Computed values

* Mn$_{2}$(SO$_{3}$)(OH)$_{2}$ (Pnma): DFT-HSE06 calculated least direct gap 5.10 eV
* Ca4GaNbO8 (P21/c): DFT-HSE06 calculated least direct gap 4.97 eV, calculated band gap with spin-orbit coupling 4.97 eV
* Fr$_{2}$PdC$_{2}$ (P-3m1): DFT-r2SCAN calculated least direct gap 1.92 eV, calculated band gap with spin-orbit coupling 1.78 eV, calculated least direct gap with spin-orbit coupling 1.84 eV
* PbCrPuO$_{6}$ (P-31c): DFT-HSE06 calculated least direct gap 1.76 eV
* C4H4AgN3O2 (Pca21, No. 29): r²SCAN+rVV10 calculated least direct gap 3.90 eV
* scheelite-type NaLaMo$_{2}$O$_{8}$ (I-4): DFT-HSE06 calculated least direct gap 5.05 eV, calculated band gap with spin-orbit coupling 4.98 eV
* Ag2AlSbS4 (P1): DFT-HSE06 calculated least direct gap 2.17 eV, calculated band gap with spin-orbit coupling 1.79 eV, calculated least direct gap with spin-orbit coupling 2.10 eV
* PdGeF6 (P-31c): DFT-HSE06 calculated least direct gap 4.33 eV
* Cs$_{2}$Sb$_{3}$O(PO$_{4}$)$_{3}$ (P-1): DFT-HSE06 calculated least direct gap 5.19 eV, calculated band gap with spin-orbit coupling 5.10 eV, calculated least direct gap with spin-orbit coupling 5.16 eV
* V2P3O10 (P21/m): DFT-HSE06 calculated least direct gap 1.65 eV
* HgIrF$_{6}$ (R-3): DFT-HSE06 calculated least direct gap 2.00 eV
* Ba3AsCl3 (Pm-3m): r²SCAN+rVV10 calculated least direct gap 1.17 eV
* Cs$_{2}$SeBr$_{2}$F$_{4}$ (I4/mmm): DFT-HSE06 calculated least direct gap 2.27 eV, calculated band gap with spin-orbit coupling 2.25 eV
* Ba2TmMoO6 (I4/mmm): DFT-HSE06 (remark: 4f levels left out) calculated least direct gap 1.19 eV
* Ca3Mn2Cu2Sb4 (P-3m1): DFT-HSE06 calculated least direct gap 1.49 eV
* ordered KSn$_{0.5}$Ge$_{0.5}$Cl$_{3}$ (R3): DFT-HSE06 calculated least direct gap 3.11 eV, calculated band gap with spin-orbit coupling 2.95 eV, calculated least direct gap with spin-orbit coupling 2.95 eV
* calcium tungstate (I4$_{1}$/amd): DFT-r2SCAN calculated least direct gap 4.92 eV, calculated band gap with spin-orbit coupling 4.91 eV
* Cu2V2O7 (C2/c): DFT-HSE06 calculated least direct gap 3.07 eV
* CaY$_{2}$S$_{4}$ (Cmcm): DFT-r2SCAN calculated least direct gap 2.03 eV
* Ag$_{2}$In$_{2}$GeSe$_{6}$ (Cc): DFT-HSE06 calculated least direct gap 1.35 eV, calculated band gap with spin-orbit coupling 1.34 eV; vs expt.: optical gap = 1.59 eV (single crystal, 200 K)
* C$_{16}$H$_{13}$BrN$_{2}$O$_{3}$ (Cc): DFT-HSE06 calculated least direct gap 3.34 eV, calculated band gap with spin-orbit coupling 3.18 eV
* K$_{2}$AgVSe$_{4}$ (Fddd): DFT-HSE06 calculated least direct gap 2.00 eV, calculated band gap with spin-orbit coupling 1.91 eV
* GaAlS$_{3}$ (Pnma): DFT-HSE06 calculated least direct gap 3.83 eV, calculated band gap with spin-orbit coupling 3.81 eV
* K2CuNbSe4 (Fddd): DFT-HSE06 calculated least direct gap 2.68 eV, calculated band gap with spin-orbit coupling 2.48 eV